DFT results

A (110)-oriented surface of PdIr (P4/mmm, #123) (9.7 Å film) was studied in DFT-PBE, where its average nearest-neighbor distance ⟨d$_{NN}$⟩ equals 2.679 Å, its slab thickness d between the centres of the outermost atoms equals 7.896 Å and its shortest interatomic distance equals 2.611 Å. A free-standing 2D crystal of Bi$_3$SbSeSTe$_4$ was studied in LAK (remark: doubtful), where its conduction band minimum below the vacuum level equals 4.0 eV. A (110) surface slab of AlSb (about 8 Å thick) was studied in DFT-PBEsol, where its lattice constant a equals 4.206 Å, its cell parameter along the b axis equals 5.220 Å, its average nearest-neighbor distance ⟨d$_{NN}$⟩ equals 2.740 Å and its out-of-plane distance between the outermost atoms equals 7.179 Å. Within DFT-PBE, a (111)-oriented surface of Cd$_3$Pd (Pm-3m, #221) (7.2 Å film) (remark: doubtful: it includes the strain energy of another functional's geometry) is found to have an E$_{surf}$ of 0.5 J/m^2. Within DFT-PBEsol, a (100)-oriented surface of AgThPO (P4/nmm, #129) (9.9 Å film) is found to have a density of electronic states g(E) within roughly 0.2 eV on either side of the Fermi level of 0.121 states/eV per atom. Within DFT-PBEsol, Na$_4$SeO$_5$ (P-1, #2) is found to have a computed E$_{gap}$ of 1.2 eV. Within DFT-PBE, titanium incorporated on the bismuth sublattice in a sheet of BiSbSeTe$_2$ (1 in 4) is found to have a lattice constant a of 4.279 Å, a cell parameter along the b axis of 7.408 Å, an out-of-plane distance between the outermost atoms of 7.157 Å, an average nearest-neighbor distance at the 6-coordinate dopant site of 2.770 Å and a ΔA$_{atom}$/A$_{atom}$ of -0.382 %. A (100)-oriented surface of ordered Si$_{0.5}$Ge$_{0.5}$ (I-4m2, #119) (7.8 Å film, hydrogen-capped) was studied in PBE0@PBE, where its E$_{vac}$ − E$_{VBM}$ equals 5.3 eV.